Compound; Space group; Case; Theory; Shortest F-Si distance [Å]; Distance of F from the nearest ideal W site (a vacated one) [Å]
tetragonal WSi2; I4/mmm, No. 139; one F atom captured by the W monovacancy, F coordinated by 1 Si; DFT (r2SCAN); 1.68; 1.18